First-principles data

1. a-SiO<sub>2</sub> (4.1 OH/nm²), bis(ethylcyclopentadienyl)ruthenium adsorbed on a full inhibitor layer of benzoic acid (bound by PhCOOH + OH* → C7H5O2* + H2O; 3.4 per nm²), 1.45 nm² supercell: r2SCAN+rVV10 (remark: one patch of a glass that a learned potential made; the slab has a lower form) smallest adsorbate–inhibitor H–H separation 2.28 angstrom, vertical position of the precursor's Ru atom relative to the topmost non-hydrogen atom of the unperturbed layer, positive above 0.5 angstrom, Bader net charge of the adsorbate 0.00 e
2. a-HfO<sub>2</sub> (6.7 OH/nm²), reaction Hf(NEtMe)4 → Hf(NEtMe)3* + NEtMe* (Hf(NEtMe)4 = tetrakis(ethylmethylamido)hafnium), surface cell area 1.19 nm², p = 10 Pa: transition-state theory on r2SCAN+rVV10 (remark: this method missed its lab check on sticking probabilities; crowded by its periodic images; includes a rearrangement of the surface; one patch of a glass that a learned potential made; with estimated vibrations) lg(A/s⁻¹) for the forward reaction of the adsorbed reactant, T = 250 °C 12.3, log10 of the forward rate constant from the adsorbed state (s⁻¹) at 250 °C 0.1